First-principles data

CoNi5PdSb (I212121)
functional: SOGGA11
remark: doubtful: it includes the strain energy of another functional's geometry
energy of mixing from CoNi6Sb and CoPd6Sb in the P4/mmm structure: -3.913 meV/atom